Simulation summary

Formula  Symmetry  Case  Functional  Result
K2HF  R-3m  neutral H vacancy, 52-atom cell  r2SCAN  net spin magnetisation per cell 1 μB; maximum local spin moment 0.018 μB
Mg2TiSn  P4/mmm  Pb_{Mg} defect, 1 in 16  HSE12  average DOS within approximately ±0.4 eV of the Fermi level 0.378 states/eV per atom